Computed values

PbO (P4/nmm) by r2SCANh (remark: of the electrons alone, at long wavelengths) → refractive index 2.29, birefringence 0.0725 [experimental value: refractive index = 2.61 (litharge), size of the birefringence = 0.13 (litharge, at 671 nm, ordinary minus extraordinary index, Li light)]
Y3Fe5O12 (Ia-3d) by PBE0 (remark: of the electrons alone, at long wavelengths) → refractive index 2.14, birefringence 0.000 [experimental value: refractive index = 2.22 (single crystal, at 1153 nm)]
LiZnPO4 (Cc) by DFT-PBE (remark: of the electrons alone, at long wavelengths) → refractive index 1.63, birefringence 0.0116
BiMg2VO6 (Pnma) by HSEsol (remark: of the electrons alone, at long wavelengths) → refractive index 1.91, birefringence 0.131
powellite (CaMoO4) by revPBE+D3 (remark: of the electrons alone, at long wavelengths) → refractive index 1.98, birefringence 0.00444 [experimental value: refractive index = 1.974 (powellite, tetragonal, at 589 nm), size of the birefringence = 0.011 (powellite, at 589 nm)]
B1 PbTe by HSEsol (remark: of the electrons alone, at long wavelengths) → refractive index 4.89, birefringence 0.000 [experimental value: refractive index = 5.7 (rock salt, 300 K)]
Ba3MgSb2O9 (P63/mmc) by DFT-PBEsol (remark: of the electrons alone, at long wavelengths) → refractive index 2.01, birefringence 0.0338
Ba2TiGe2O8 (Cmm2) by r2SCANh (remark: of the electrons alone, at long wavelengths) → refractive index 1.77, birefringence 0.0233
rutile ZnF2 (P42/mnm) by DFT-PBE (remark: of the electrons alone, at long wavelengths) → refractive index 1.60, birefringence 0.0354 [experimental value: refractive index = 1.497 (rutile, single crystal)]
CaWO4 (I41/a) by r2SCANh (remark: of the electrons alone, at long wavelengths) → refractive index 1.86, birefringence 0.00924 [experimental value: refractive index = 1.92 (scheelite, at 589 nm, mean index), size of the birefringence = 0.017 (scheelite, single crystal, natural gem mineral)]
BaNd2CuO5 (P4/mbm), on the r2SCAN structure by DFT-HSE06 (remark: on the structure from r²SCAN, of the electrons alone, at long wavelengths) → refractive index 2.11, birefringence 0.0240
Cs2W3O9(TeO3) (P63) by r2SCANh (remark: of the electrons alone, at long wavelengths) → refractive index 1.97, birefringence 0.140
Sr2CuO2Br2 (I4/mmm) by PBEsol+U (remark: of the electrons alone, at long wavelengths, on the crystal relaxed again in that, with a U of 7 eV on Cu) → refractive index 2.31, birefringence 0.421
B4C (Cm) by r2SCANh (remark: of the electrons alone, at long wavelengths) → refractive index 2.56, birefringence 0.0328 [experimental value: B4C (R-3m): refractive index = 3.19 (at 18500 nm)]
BaTi5O11 (P21/c) by revPBE (remark: of the electrons alone, at long wavelengths) → refractive index 2.40, birefringence 0.0605
celestine (SrSO4) by BLYP (remark: of the electrons alone, at long wavelengths) → refractive index 1.64, birefringence 0.00945 [experimental value: refractive index = 1.622 (celestine), size of the birefringence = 0.009 (celestine, at 589 nm, gamma minus alpha)]
orthorhombic GeS (Pnma) by r2SCAN+D3 (remark: D3 may have made this false; of the electrons alone, at long wavelengths) → refractive index 3.16, birefringence 0.105 [experimental value: refractive index = 3.267 (at 589 nm)]
rock-salt KBr by revPBE (remark: of the electrons alone, at long wavelengths) → refractive index 1.54, birefringence 0.000 [experimental value: refractive index = 1.5898 (at 404.656 nm, 295.15 K)]
tetragonal BaO2 (I4/mmm) by BLYP (remark: of the electrons alone, at long wavelengths) → refractive index 1.84, birefringence 0.0603 [experimental value: refractive index = 1.85 (at 589 nm, greatest principal value)]
BaGd2ZnO5 (Pnma) by HSE06+D3 (remark: of the electrons alone, at long wavelengths) → refractive index 2.03, birefringence 0.0226
Al2Mo3O12 (P21/c) by revPBE (remark: of the electrons alone, at long wavelengths) → refractive index 1.75, birefringence 0.0230
Li2B4O7 (I41cd) by r2SCANh (remark: of the electrons alone, at long wavelengths) → refractive index 1.57, birefringence 0.0514 [experimental value: refractive index = 1.552 (single crystal, at 632.82 nm, along c, 298 K), size of the birefringence = 0.055 (at 1014 nm)]
CdCl2-type NiCl2, on the r2SCAN+D3 structure by DFT-HSE06 (remark: on the structure from r²SCAN+D3, of the electrons alone, at long wavelengths) → refractive index 1.90, birefringence 0.232
cubic BP by DFT-HSE06 (remark: of the electrons alone, at long wavelengths) → refractive index 2.89, birefringence 0.000 [experimental value: refractive index = 3.3 (at 496 nm, 298 K, Brewster angle)]